Computed values

harmonic transition-state theory on optB88-vdW//rev-vdW-DF2 run on the reaction Mo(N(CH3)2)4* → Mo(CH3NCH2)(N(CH3)2)3* + H* on Mo(321) precovered with 6.6 CO per nm², 1.67 nm² cell (remark: the same calculation in rev-vdW-DF2 missed its lab check on clean surfaces' barriers; may be too fast, as any rise to the separated fragments isn't counted) finished: log10 of the reaction probability per collision from the gas (300 °C, if the layer doesn't block it) = 0.0
r²SCAN + one-dimensional multiphonon theory with HSE06 coupling run on 3C-silicon carbide, Cu-on-Si substitution, spin state with total moment 3 μB for defect charge 0 and 2 μB for defect charge -1 (remark: the spin is unsure; from an extrapolated curve; other routes probably dominate; such values missed their lab check badly, and real capture can be far faster) finished: direct multiphonon capture cross-section at 300 K (electron capture at charge 0) = 5.4e-17 cm²
PBEsol ΔSCF on r²SCAN+rVV10 geometries run on α-cristobalite SiO2(101) with 4.9 single silanols per nm², C atom (in C4H11O2Si; bonded to 3 H and O) of the adsorbed product of the step O-Si(nPr)(OMe)2* + H2O → O-Si(nPr)(OH)(OMe)* + MeOH (earlier: Si(nPr)(OMe)3 binds at O-H and loses OMe as MeOH), coverage 0.61 per nm² (remark: not checked against measurements; the product may have lower forms) finished: core-level C 1s binding-energy shift (relative to C bonded to 3 H and O in gaseous Si(nPr)(OMe)3, a mean over 3 such atoms) = -0.12 eV
GGA-PBEsol run on otherwise H-covered Si(110), band of the antisymmetric Ga-C stretch of CH3 bonded to Ga (one mode per cell) at the reacting site after the step Ga(CH3)3(g) → Ga(CH3)2* + CH3* (at two bonded surface atoms (bare Si and bare Si)), 1.3 nm² cell (remark: the product may have lower forms) finished: mean length of the stretching bonds = 1.963 Å
RPBE on rescaled r²SCAN geometries run on orthorhombic titanium disilicide in Cmcm, freestanding 1.78-nm-thick (001)-oriented thin film, 10-layer slab at 300 K, current in the [100] direction (remark: not checked against measurements) finished: ballistic conductance per width = 6.60 G₀/nm, ballistic conductance per cross-sectional area = 0.284 ×10¹⁵ S/m², ratio to the bulk's ballistic conductance per area = 0.797, ratio to the bulk's conductivity (at the same constant relaxation time) = 0.699
harmonic transition-state theory on rev-vdW-DF2 run on the reaction SiCl4* → SiCl3* + Cl* on Si-terminated NbSi2(10-12) precovered with 13.7 Si per nm², 1.53 nm² cell (remark: this method missed its lab check on clean surfaces' barriers; the layer has a lower arrangement that the search missed; may be too fast, as any rise to the separated fragments isn't counted) finished: log10 of the forward rate constant in s⁻¹ (200 °C) = 8.4, log10 of the forward rate constant in s⁻¹ (300 °C) = 9.1, log10 of the forward rate constant in s⁻¹ (400 °C) = 9.5, log10 of the reaction probability per collision from the gas (300 °C) = -3.0
r²SCAN run on V_O–2H complex near the interface of a-HfO2 on a-Al2O3, depth in a-Al2O3 = 0.1 Å, relative to interface 1 (remark: one site in one model; the defect moves or rebonds away from this site; a lower structure may be missing; the passivant doesn't stay bonded at the defect; its depth differs with its charge; not checked against measurements) finished: passivation reaction energy (negative if exothermic) exchanging atoms with H2 molecules (Fermi level at mid-gap of amorphous HfO2) = 0.77 eV
PBEsol ΔSCF on r²SCAN+rVV10 geometries run on fluorinated (001) surface of monoclinic HfO2 with a bridging F coverage of 7.6 nm⁻², surface Hf atom (bonded to 5 O and 2 F, and to O of the adsorbate; 1.4 Å below the adsorbate-free surface's top heavy atom) beside reacted hexafluoroacetylacetone (enol) (split into C5HF6O2 (on Hf) and H (on O)), areal coverage of 0.95 per square nanometer (remark: its lab check passed, but had no case like this; one of several forms of this termination; the surface is metastable, as it has a lower form; other products may be lower; less sure for a transition metal in a compound) finished: core-level Hf 4f7/2 binding-energy shift (relative to the substrate's own line) = 0.73 eV